DFT results

HISS predicts that an In vacancy near the interface of amorphous HfO2 on amorphous In2O3 (3.0 Å into the amorphous In2O3 from interface 1) (remark: one site in one model; a metastable level in HSE06; includes a wider rearrangement of the stack; the same calculation in HSE06 missed its lab check) has a transition level above valence band of amorphous In2O3 (0/-1) of 1.87 eV.